Simulation summary

Ag1 La1 O2 in R-3m
functional: PBEsol
bulk modulus B: 102 GPa